First-principles data

According to r2SCAN meta-GGA, substitutional Al at the Ru site of the Σ5 (210)[001] symmetric tilt grain boundary in CsCl-type RuAl (substituting for Ru 1.6 Å from the boundary plane, one antisite atom per 1.19 nm²) (remark: not checked against measurements) has a solute binding energy relative to a substitutional site in bulk RuAl, negative if bound of 0.34 eV.
At the r2SCAN+rVV10 level, the band of the antisymmetric Si-N stretch of N bonded to Hf and two Si (one mode per cell) at the reacting site before the step N-HfCl3* + N2H4 → N-HfCl2(NHNH2)* + HCl (earlier: HfCl4 binds at N-H and loses Cl as HCl) on β-Si3N4(0001) (NH2: 6.0 nm⁻², NH: 6.0 nm⁻²) (1.5 nm² cell) shows a bond length averaged over the stretching bonds of 1.704 Å, a Cartesian harmonic force constant k coupling the two atoms along their bond of 19.1 eV/Å² and a band composition (share of the assigned motion) of 66 %.
At the HSE06 hybrid DFT level, O-deficient site (V_O) with 2 H added, close to the a-HfO2/a-SiO2 interface (2.0 Å into the amorphous HfO2 from interface 1) (remark: one site in one model; the passivant doesn't stay bonded at the defect; the defect moves or rebonds away from this site; an unsure charge correction; this method missed its lab check) shows a (+4/+2) charge transition level above the VBM of amorphous HfO2 of 2.57 eV.
At the PBEsol ΔSCF on r2SCAN geometries level, the F–F complex (F_{O}–F_{O}) in α-BeO (charge 0, atom: F with 3 Be at 1.53 to 1.85 Å, part of the defect) (remark: such values missed their lab check, which had only other elements) shows a F 1s XPS chemical shift vs. F on the O site (q = +1) of -2.28 eV.
According to r2SCAN meta-GGA, a Sn-for-Al substitution (Sn_{Al}) in AlSc (Pm-3m, No. 221) (rich limits set by the pure elements or spontaneous vacancies, ignoring other compounds) (remark: not checked against measurements) has a solution energy of Sn under Sc-rich conditions, relative to bulk Sn of -0.91 eV and a solution energy of Sn under Al-rich conditions, relative to bulk Sn of 0.07 eV.
At the PBEsol on HSE06 geometries level, a Fe-for-Si substitution (Fe_{Si}) in 3C-CSi (3C polytype, charge +1, spin 1/2, about D2d symmetry, nucleus: Si with 4 C at 1.88 to 1.89 Å, 5.34 Å from the atom with the most spin, mean of 4 alike) (remark: the ground state is unsure; may be spin-contaminated; not a gapped ground state in this method) shows a net unpaired spin inside the atomic Voronoi polyhedron of 0.000 electrons.
At the rev-vdW-DF2 level, an ordered monolayer of the alcohol C8H18O (R-OH → RO* + ½ H2, R = octyl) on bare Ta(110) surface (5.21 molecules per nm², 2 per cell) (remark: this kind of calculation missed its lab check; such tilts were far too large) shows an average tail tilt angle from the surface normal of 25.5 deg.
At the HSE06 on r2SCAN geometries level, an O atom (bonded to 1 In and 2 Ga; 2.91 Å from the defect) (the higher in coupling of 2 such) at an O vacancy (charge 0; the missing O was bonded to 1 In and 2 Ga; nearest metals Ga at 1.5 Å, In at 1.5 Å, Ga at 2.5 Å, Ga at 3.3 Å and In at 3.4 Å) in amorphous In-Ga oxide (In:Ga = 1:2) (remark: such values missed their lab check; a learned potential made the glass) shows an electric quadrupole coupling constant C_Q of the O-17 nucleus of 5.71 MHz.
According to r2SCAN with semicore states, a Zn atom (bonded to 4 O at 1.92 to 2.22 Å) (the higher in coupling of 2 such) in amorphous oxide of Ga and Zn in the atomic ratio 1:1 (defect-free, quenched sample 5) (remark: such values missed their lab check; a learned potential made the glass) has a ⁶⁷Zn quadrupole coupling constant (C_Q) of 30.3 MHz.
According to r2SCAN with a full core hole, an O atom (neighbours In at 2.13 Å (which has 4 O), In at 2.21 Å (5 O), In at 2.38 Å (6 O), In at 2.40 Å (5 O); 2.5 Å from the defect) at an O vacancy (charge +2; the missing O was bonded to 4 In; nearest metals In at 2.3 Å, In at 2.5 Å, In at 2.5 Å, In at 3.1 Å and In at 3.6 Å) in a-InGaZnO (In:Ga:Zn = 10:1:1) (1 eV broadening, energy scale calibrated to ZnO's measured peak) (remark: such values missed their lab check; a learned potential made the glass) has an O K-edge onset energy (σ = 0.25 Mb) of 531.05 eV, a center of gravity of the O K-edge absorption from 528 to 548 eV of 537.67 eV, an oxygen K-edge absorption peak energy (1st of 3 peaks) of 532.2 eV, a photon energy of O K-edge absorption peak 2 of 3 of 535.1 eV and an O K-edge XAS peak energy E_peak (3rd of 3) of 538.4 eV.
According to optB86b-vdW, a bilayer of α-In2Se3-type Al2Te3 (fourfold side down) on α-In2Se3-type Al2Te3 (fourfold side up) in AcBbA AcCbA stacking (sites lettered from the bottom, anions in capitals) (remark: not checked against measurements; sensitive to the choice of valence shells) has an energy relative to AcBbA BaAcB stacking of 86.28 meV per unit cell and an interlayer spacing d (between the facing atomic planes) of 4.225 Å.
According to ωB97M-V//ωB97X-D3(BJ), the gas-phase dissociation W(CO)4(NCMe)⁻ → W(CO)3(NCMe)⁻ (rearranged) + CO (NCMe: acetonitrile) (remark: not checked against measurements; the ion may have a lower form) has a dissociation energy (T = 0 K) of 1.12 eV.
At the r2SCAN+rVV10 level, Ru_4 on NH-terminated TiN(111), NH filling every site of the next N layer (remark: an idealized termination; this method missed its lab check; reactions weren't searched for, so a lower one may exist) shows an energy of the surface-bond-breaking configuration relative to the lowest-energy intact configuration of -4.01 eV.
At the r2SCAN+rVV10 level, polar orthorhombic (Pca21) ZrO2 with La on 6.25% of the cation sites and compensating vacancies on 1.56% of the O sites ((001) film at +1% biaxial strain, one quasi-random Zr30La2O63 cell, uniform polarization reversal with the polar and spacer layers swapping roles) (remark: not checked against measurements) shows an activation barrier for ferroelectric switching of 32.5 meV per formula unit, an E_reversed − E_initial (dopants fixed in place) of 18.8 meV per formula unit and a Ps along c (ΔP/2) of 36.7 μC/cm².
According to PBEsol + non-self-consistent spin-orbit coupling on rescaled r2SCAN geometries, a self-supporting film (orientation (0001), thickness 1.75 nm) of Si2Ta (P6222, No. 180) (8 atomic layers) has a density of states at the Fermi level of 0.611 states/(eV atom).
According to LC-ωPBE-D3(BJ)/SMD//B3LYP-D4, the aqueous cleavage of the Si-O bond of SiF-O at a corner of the cube Si8O12, whose other corners bear H (a cluster model of SiO2) by HF2⁻ (3 further explicit waters, etchant at 1 mol/L, associative path) (remark: this method missed its lab check; the change with temperature is unreliable) has a log10(k_Eyring/s⁻¹) per bond at 80 °C with 1 mol/L etchant of 3.3.
According to RPBE, boundary diffusion of H in hcp Ru along the (11-23)[1-100] symmetric tilt boundary (remark: the same calculation in r2SCAN missed its lab check) has an interstitial H migration energy along [1-100] of 0.27 eV and an interstitial H migration energy along [11-2-2] of 0.48 eV.
At the RPBE//rev-vdW-DF2 level, the reaction Ni(CH2CHCH2)2* → Ni(CH2CHCH2)(CH2CCH2)* + H* on Ni-terminated δ-Ni2Si(100) (axes b < a < c) precovered with 6.7 CH3 per nm² (1.05 nm² cell) (remark: the layer rearranges into a higher form than its reference, and a lower one may exist; it binds differently on the clean surface) shows a transition-state destabilisation relative to the clean surface, both energies referenced to the gas (positive = less stable) of 2.41 eV.
According to rev-vdW-DF2, substitutional Ta at the Si site 5.4 Å below the Sc-terminated ScSi(010) surface (axes c < a < b) (remark: this method missed its lab check on pure metals; run without spin, though it may be magnetic) has a substitution energy E_sub (Ta on the Si site, elemental solid reference states) of 3.87 eV.
At the HSE06 ΔSCF on r2SCAN+rVV10 geometries level, a C atom (in C5H8O2; bonded to 3 H and C; one of 2 alike) of reacted acetylacetone (enol) (inserted into a surface Si-Si bond) on Si(100)-(2×1) slab with one OH at the same end of every dimer in a row and one H at the opposite end (coverage 0.85 per nm²) (remark: not checked against measurements; the surface is metastable, as it has a lower form; other products may be lower) shows a core-level shift of C 1s with respect to the C bonded to 3 H and C in gaseous acetylacetone, averaged over 2 such atoms of -2.05 eV.
According to r2SCAN+rVV10//rev-vdW-DF2, the elementary step Al(C2H5)2* + * → Al(C2H5)* + C2H5* on Al-terminated NiAl(100) (remark: the same calculation in rev-vdW-DF2 missed its lab check) has an activation barrier relative to the adsorbed reactant of 0.21 eV.
According to r2SCAN meta-GGA, F on O's site in amorphous In-Ga-Zn oxide (In:Ga:Zn = 5:1:6) (at an O site originally bonded to Zn at 2.02 Å, In at 2.14 Å, Zn at 2.24 Å, In at 2.36 Å) (remark: a learned potential made the glass; not checked against measurements; one site in one model) has a Fermi level, counted upwards from the conduction band minimum, at which the ion takes two electrons and parts into a neutral O vacancy and a distant ion (charge +1) of 0.85 eV.
At the TASK on r2SCAN+rVV10 geometries level, a shorted thin-film capacitor of wurtzite-structured Al0.67Sc0.33N(0001) with Ti-terminated TiN(111) as top and bottom electrodes (8 cation planes thick, ordered alloy with zigzag chains of the rarer cation, rock-salt TiN strained to fit the film, single domain, with Si in place of all the outermost cations at its top interface) (remark: not checked against measurements; the electrode is strained by up to 5.6%; an interface reacted; carriers spilled into the film in r2SCAN+rVV10, so barriers and fields reflect a pinned band edge, not the interface) shows an average electron barrier of the two contacts, poled up minus poled down of 0.67 eV.
According to HSE06 hybrid DFT, a W-for-Al substitution (W_{Al}) in Al3As4In (P-43m, No. 215) (an ordered alloy) (remark: spin-orbit coupling matters here, and is left out; less sure for a partly filled d or f shell; a charge may not be stable) has an ε(+2/+1) − Ev of 0.02 eV and an Ec − ε(+2/+1) of 2.13 eV.